First-principles data

- SnCdAs in #186: r²SCAN+rVV10 volume 28.6 Å³/atom
- In3AsS3 in #8: r²SCAN+rVV10 volume 26.2 Å³/atom
- AlCo3 in #123: r2SCAN volume 11.4 Å³/atom
- GaNaTe2 in #33: r²SCANh volume 34.1 Å³/atom